r²SCAN+rVV10 predicts that the etch step (*O)3SiCl + H2O(g) → (*O)3Si(OH) + HCl(g) (H2O replacing Cl) on (101) surface of α-cristobalite SiO2 with a single-silanol density of 4.9 nm⁻² (simulation box with 1.63 nm² in-plane area) has a length of the new Si-O bond in the product of 1.63 Å.
rev-vdW-DF2 predicts that the band of the twist of SiH2 bonded to two Si (2 modes per cell) at the reacting site before the step H* + H* → H2(g) (with both atoms from the first of two neighbouring top atoms that aren't dimerised (SiH-H and SiH-H); each site atom also has an outer H) on H-covered Si(001)-2×1 (2.4 nm² cell) has a harmonic wavenumber (intensity-weighted mean) of 581 cm-1.
optB88-vdW//rev-vdW-DF2 gives surface decomposition of AlH3Br* to AlH3* + Br* on the Al termination of Al3Ti(110) (remark: the same calculation in rev-vdW-DF2 missed its lab check) an activation barrier from the adsorbed reactant of 0.30 eV.
r²SCAN + SOC predicts that Nb7Ru6B8 (P6/m) (r2SCAN-optimized geometry) has a ballistic conductance per area (across the (0001) plane) of 0.464 ×10¹⁵ S/m², a ballistic conductance per area (across the (10-10) plane) of 0.210 ×10¹⁵ S/m², a ballistic conductance per area (across the (11-20) plane) of 0.208 ×10¹⁵ S/m² and a ballistic conductance per area (across the (10-11) plane) of 0.443 ×10¹⁵ S/m².
PBE0-D3(BJ)//ωB97X-D3(BJ) gives the gas-phase ion-pair formation e⁻ + InCl2(OPh) → InCl(OPh)⁺ (rearranged) + Cl⁻ + e⁻ (remark: not checked against measurements) a thermochemical threshold energy at 0 K of 7.51 eV.
HSE gives Al on Ga's site in α-Ga2O3 (R-3c) (with the pure elements as reservoirs) (remark: not checked against measurements) a formation energy with Fermi level in mid gap of -2.94 eV, a most stable charge with Fermi level in mid gap of 0.00 e, a formation energy with Fermi level at valence band top (charge +2) of -3.89 eV and a formation energy with Fermi level at valence band top (charge 0) of -2.94 eV.
CCSD(T)//PBE0-D3(BJ) predicts that the gas-phase reaction SiF3(NH2) → SiF2(NH2) + F has a bond dissociation enthalpy at 298 K of 686.9 kJ/mol.
PBEsol at r²SCAN's lattice gives a nearest-neighbor Mg(Ga)–B(Ga) pair in wurtzite GaN (P63mc) (charge -1, C1 symmetry, local vibrational mode: the 3rd highest of 8) (remark: may lie within the host's longitudinal optical band) a harmonic wavenumber of 734 cm-1.